DFT results

formula, case, theory, remark, result
amorphous HfO2 with 6.7 OH per nm², "HfCl4 adsorbed on a full inhibitor layer of HCOOH (bound by HCOOH + OH* → CHO2* + H2O; 6.7 per nm²), 1.19 nm² cell", transition-state theory on ωB97M-V//r2SCAN+rVV10, not checked against measurements; one patch of a glass that a learned potential made; with estimated vibrations, "E_a(molecular desorption, 250 °C) in the Arrhenius rate law 1.24 eV; base-10 logarithm of the rate constant for desorption of the intact molecule in s⁻¹ at 150 °C 3.8; base-10 logarithm of the rate constant for desorption of the intact molecule in s⁻¹ at 250 °C 6.6; base-10 logarithm of the rate constant for desorption of the intact molecule in s⁻¹ at 350 °C 8.5"
TiN(111) + 1 ML O (next-layer N sites) + 1/3 ML H (on O), "methoxo(methyl)bis(methylcyclopentadienyl)hafnium adsorbed, A = 1.62 nm² per cell", r2SCAN+rVV10, -, dipole moment change per cell upon adsorption (positive end outward = positive) 0.12 e Å; adsorbate-induced work function shift -0.13 eV; adsorption-energy ZPE correction 0.05 eV; entropy of adsorption in the harmonic approximation at 250 °C and 1 bar -231 J/(mol K)
amorphous SiO2 with 4.1 OH per nm², "reaction O-H* + MoO2Cl2 → O-MoO2Cl* + HCl at a full inhibitor layer of (dimethylamino)dimethyl(octyl)silane (bound by SiMe2(nOct)(NMe2) + H* → SiC10H23* + C2H7N; 2.8 per nm²), 1.45 nm² cell, gas at 10 Pa", transition-state theory on ωB97M-V//r2SCAN+rVV10, not checked against measurements; an unconfirmed saddle; one patch of a glass that a learned potential made; the separated products may be too high; the slab has a lower form; with estimated vibrations, "log10 of the net rate per site in s⁻¹ at 250 °C, ignoring competing reactions -14.2; log10 of the net rate per site in s⁻¹ at 400 °C, ignoring competing reactions -11.1; log10 of the net rate per site in s⁻¹ at 550 °C, ignoring competing reactions -9.1"
clean (111) surface of copper, "reaction Ru(C6H6)(chd) → C12H13Ru* + H* (by C-H scission; Ru(C6H6)(chd) = (benzene)(1,3-cyclohexadiene)ruthenium) at a full inhibitor layer of aniline (bound by aniline → C6H6N* + ½ H2; 5.4 per nm²), 1.48 nm² surface unit cell, gas-phase pressure of 10 Pa", transition-state theory on rev-vdW-DF2//r2SCAN+rVV10, "not checked against measurements; a surface atom is drawn up, over an unknown barrier; from a constrained structure, not a true saddle; with estimated vibrations", "Arrhenius E_a of the reaction from the adsorbed state at 250 °C 3.04 eV; lg(k/s⁻¹) for the reaction starting from the adsorbed state, 250 °C -15.8; base-10 logarithm of the reactive sticking coefficient, 250 °C -30.7"
clean (0001) surface of ruthenium, "triethylaluminium adsorbed on a full inhibitor layer of butanethiol (bound by BuSH → C4H9S* + ½ H2; 5.7 per nm²), less one molecule per cell,, A = 1.57 nm² per cell", rev-vdW-DF2//r2SCAN+rVV10, not checked against measurements, E_ads of the molecule (negative = bound) -0.45 eV
clean (110) surface of tungsten, "reaction C11H26NSi* → C8H17* + C3H9NSi* at a full inhibitor layer of (dimethylamino)dimethyl(octyl)silane (bound by SiMe2(nOct)(NMe2) → SiC11H26N* + CH3*; 1.3 per nm²), A = 1.48 nm² per cell", optB88-vdW//r2SCAN+rVV10, r2SCAN+rVV10 missed its lab check on layers' densities and losses; the products may lie far above their lowest places, "energy change of reaction, with the products still adsorbed 0.03 eV"
bare Mo(110), "MoO2Cl2 adsorbed on a full inhibitor layer of pinacolborane (bound by HBpin → BC6H12O2* + ½ H2; 2.6 per nm²), less one molecule per cell,, 1.54 nm² cell", transition-state theory on rev-vdW-DF2//r2SCAN+rVV10, not checked against measurements; with estimated vibrations, "E_a(molecular desorption, 400 °C) in the Arrhenius rate law 5.05 eV; base-10 logarithm of the rate constant for desorption of the intact molecule in s⁻¹ at 250 °C -30.5; base-10 logarithm of the rate constant for desorption of the intact molecule in s⁻¹ at 400 °C -19.6; base-10 logarithm of the rate constant for desorption of the intact molecule in s⁻¹ at 550 °C -12.8"